## rhombohedral PdMgO₃ (space group R3c, no. 161)
HSE results
HSE06 birefringence at 193 nm: 0.061
n(193 nm, HSE06): 0.93

## tetragonal MnCs₃H₅ (space group I4/mcm, no. 140)
HSE results
HSE06 birefringence at 193 nm: 0.109
n(193 nm, HSE06): 1.70

## monoclinic CrYO₄F (space group C2/m, no. 12)
HSE results
HSE06 birefringence at 193 nm: 0.322
n(193 nm, HSE06): 1.93